| crystal | case | functional | remark | quadrupole coupling C_Q of ¹⁷O [MHz] |
|---|---|---|---|---|
| underdense amorphous InGaZnO4 of density 5.53 g/cm³ | O atom (bonded to 2 Ga and 1 Zn; 2.64 Å from the defect) at an O vacancy holding two H (charge +2; as one H on metal and a hydroxyl; the missing O was bonded to 1 In, 1 Ga and 1 Zn; nearest metals Zn at 1.9 Å, In at 2.1 Å, Ga at 2.7 Å, Zn at 3.4 Å and Zn at 3.4 Å) | HSE06 on r2SCAN geometries | such values missed their lab check; a learned potential made the glass | 6.04 |